First-principles data

Ta<sub>3</sub>Al<sub>4</sub> (#139)
functional: PBEsol
theoretical E<sub>gap</sub>: 0.00 eV